r²SCAN+rVV10 run on Sn2P2O7 in P-1, no. 2 finished: DOS effective mass m_d* of the conduction band = 1.0 m_0, 300 K effective density of conduction-band states N_C = 2.5e+19 cm⁻³, energy of the next conduction band above the lowest one = 0.98 eV, hole eff. mass = 1.3 m_0, m_dh* = 1.6 m_0, effective density of states in the valence band at 300 K = 5.2e+19 cm⁻³
r²SCAN run on BaCu2SiSeS3 in P1, no. 1 finished: DOS effective mass m_d* of the conduction band = 0.45 m_0, 300 K effective density of conduction-band states N_C = 7.7e+18 cm⁻³, energy of the next conduction band above the lowest one = 1.04 eV, hole eff. mass = 1.4 m_0, m_dh* = 1.7 m_0, effective density of states in the valence band at 300 K = 5.5e+19 cm⁻³
r²SCAN run on K3NaPd2F9 in P-3m1, no. 164 finished: DOS effective mass m_d* of the conduction band = 5.8 m_0, 300 K effective density of conduction-band states N_C = 3.5e+20 cm⁻³, energy distance to the next-lowest conduction band with the same spin orientation = 0.59 eV, hole eff. mass = 50 m_0, m_dh* = 16 m_0, effective density of states in the valence band at 300 K = 1.6e+21 cm⁻³
r²SCAN run on SrZn2F6 in P-31m, no. 162 finished: DOS effective mass m_d* of the conduction band = 0.54 m_0, 300 K effective density of conduction-band states N_C = 9.8e+18 cm⁻³, energy of the next conduction band above the lowest one = 3.83 eV, hole eff. mass = 7.7 m_0, m_dh* = 12 m_0, effective density of states in the valence band at 300 K = 1e+21 cm⁻³
r²SCAN run on DyCd2SbO6 in R3, no. 146 finished: DOS effective mass m_d* of the conduction band = 0.30 m_0, 300 K effective density of conduction-band states N_C = 4e+18 cm⁻³, energy of the next conduction band above the lowest one = 3.13 eV, hole eff. mass = 4.0 m_0, m_dh* = 6.3 m_0, effective density of states in the valence band at 300 K = 4e+20 cm⁻³
r²SCAN run on Zn3O(SO4)2 in P21/m, no. 11 finished: DOS effective mass m_d* of the conduction band = 0.46 m_0, 300 K effective density of conduction-band states N_C = 7.8e+18 cm⁻³, energy of the next conduction band above the lowest one = 1.81 eV, hole eff. mass = 2.7 m_0, m_dh* = 2.7 m_0, effective density of states in the valence band at 300 K = 1.1e+20 cm⁻³
r²SCAN run on AgMgVO4 in I-4, no. 82 finished: DOS effective mass m_d* of the conduction band = 2.6 m_0, 300 K effective density of conduction-band states N_C = 1.1e+20 cm⁻³, energy of the next conduction band above the lowest one = 0.34 eV, hole eff. mass = 8.2 m_0, m_dh* = 21 m_0, effective density of states in the valence band at 300 K = 2.5e+21 cm⁻³
r²SCAN+rVV10 run on Na3Sr2PaS6 in C2/m, no. 12 finished: DOS effective mass m_d* of the conduction band = 21 m_0, 300 K effective density of conduction-band states N_C = 2.4e+21 cm⁻³, energy of the next conduction band above the lowest one = 0.15 eV, hole eff. mass = 1.8 m_0, m_dh* = 4.6 m_0, effective density of states in the valence band at 300 K = 2.5e+20 cm⁻³